First-principles data

Compound  Space group  Functional  Result
Ca2MgZn4Si3  #115  r2SCAN  mean Bader charge (Ca) 1.39 e; mean Bader charge (Mg) 1.50 e; mean Bader charge (Zn) -0.36 e; mean Bader charge (Si) -0.95 e
Ta2CoNi6  #12  r2SCAN  mean Bader charge (Ta) 1.26 e; mean Bader charge (Co) -0.40 e; mean Bader charge (Ni) -0.35 e
ZrAu6Zn  #12  r2SCAN  mean Bader charge (Zr) 1.88 e; mean Bader charge (Au) -0.42 e; mean Bader charge (Zn) 0.66 e
Rb2ScNp3O12  #12  r2SCAN+U  mean Bader charge (Rb) 0.93 e; mean Bader charge (Sc) 2.16 e; mean Bader charge (Np) 2.91 e; mean Bader charge (O) -1.06 e
C7H7Ag2BrO8S  #2  r2SCAN+rVV10  mean Bader charge (Ag) 0.70 e; mean Bader charge (H) 0.49 e; mean Bader charge (C) 0.30 e; mean Bader charge (O) -1.29 e; mean Bader charge (S) 3.42 e; mean Bader charge (Br) -0.04 e
MgNbNi2  Fm-3m  r2SCAN  mean Bader charge (Mg) 1.57 e; mean Bader charge (Nb) 0.90 e; mean Bader charge (Ni) -1.24 e
MnRhTe4  #10  r2SCAN+rVV10  mean Bader charge (Mn) 0.82 e; mean Bader charge (Rh) -0.18 e; mean Bader charge (Te) -0.16 e
NaSn(C2O4)F·H2O  #2  r2SCAN+rVV10  mean Bader charge (Na) 0.90 e; mean Bader charge (Sn) 1.52 e; mean Bader charge (H) 0.62 e; mean Bader charge (C) 1.74 e; mean Bader charge (O) -1.27 e; mean Bader charge (F) -0.79 e